We ran PBEsol at r2SCAN's lattice on an O vacancy complexed with a H interstitial ($\mathrm{V_{O}}$–$\mathrm{H_{i}}$) in orthorhombic hafnium oxide (HfO$_{2}$) [Pca2$_{1}$, #29] (charge -1, at a 4-fold site of O, C1 symmetry) and found that its ⟨d(H–Hf)⟩ over 2 Hf neighbors of the defect H is 1.951 angstrom.